BiIrO8Zn2 (No. 65) | DFT (r2SCAN) | shear modulus: 57.1 GPa | Young's modulus: 152 GPa | Poisson ratio: 0.33 | density: 7.92 g/cm³ | hydrostatic bulk modulus: 149 GPa | universal anisotropy index: 1.6
Al2Au3Ti (No. 194) | DFT (r2SCAN) | energy of formation: -0.40 eV/atom
BaBi12Ni4 (No. 204) | r²SCAN+rVV10 | mean Bader charge (Ba): 1.19 e | mean Bader charge (Ni): -0.26 e | mean Bader charge (Bi): -0.01 e
Ba4Np3S10 (No. 139) | r²SCAN+rVV10 | electron mass (in the ab plane): 3.3 m_e | electron mass (along c): 14 m_e
TlPb2YCl8 (P2/m) | r²SCAN shifted to the HSE06 gap + spin-orbit coupling | refractive index at long wavelengths: 1.94 | electronic permittivity: 3.78 | refractive index at 589 nm: 2.01 | birefringence at long wavelengths: 0.065 | birefringence at 589 nm: 0.069 | Abbe number: 19
Ge4Ir3RuY2 (No. 115) | DFT (r2SCAN) | energy of formation: -0.80 eV/atom
Pt2GeSi (P21/m) | DFT (r2SCAN) | elastic constant (C46): -2.0 GPa
MnV2O6 (C2/c) | r²SCAN+U shifted to the HSE06 gap | refractive index at 589 nm (at 8° from c): 2.15 | refractive index at 589 nm (along b): 2.37 | refractive index at 589 nm (nearly perpendicular to the bc plane): 2.46